Calculated properties

PBE predicts that dinickel silicide (Ni2Si) in Pnma has a density of states within about 0.4 eV of the Fermi level of 0.422 states/eV per atom.

r2SCAN gives HfZrGa in Ima2 a mean distance from Hf to its 5 nearest neighbours of 2.875 Å.

HSE06 predicts that a sheet of Ga2SeS has a calculated widest gap near the Fermi level of 2.947 eV and a calculated gap between filled and empty levels of 2.947 eV.

PBEsol predicts that BaCd2P2 in C2/m has a lattice constant a of 7.564 Å, a lattice constant b of 4.369 Å, a lattice constant c of 7.467 Å, a density of 5.707 g/cm³, a mean distance to the nearest neighbour of 2.751 Å and a mean distance from Ba to its 6 nearest neighbours of 3.206 Å.